When an interstitial H atom (H(i)) in zinc-blende GaP [F-43m] (total magnetic moment 0 μB for q = +1 and 1 μB for q = 0, metastable configuration at q = +1) is calculated with HSE06 + one-dimensional multiphonon theory (remark: one charge is never the lowest (negative U); other routes probably dominate; such values missed their lab check badly, and real capture can be far faster), the σ_p (direct multiphonon, 300 K, q = 0) is 1.7e-22 cm², the σ_p (direct multiphonon, 450 K, q = 0) is 7.3e-21 cm², the hole trapping coefficient at 300 K via direct multiphonon emission, trap charge state 0 prior to capture is 2.5e-15 cm³/s and the E_a of the hole-capture cross-section σ_p(T) around 300 K (initial charge state q = 0) is 0.24 eV.
We ran HISS + one-dimensional multiphonon theory with HSE06 coupling on a Nb–Si defect pair (Nb(Hf)–Si(Hf)) in m-HfO2 (total magnetic moment 2 μB for q = -1 and 1 μB for q = -2, metastable configuration at q = -2) (remark: such values missed their lab check badly, and real capture can be far faster) and found that its direct nonradiative multiphonon electron capture cross section at T = 300 K, initial charge state -1 is 1.1e-17 cm².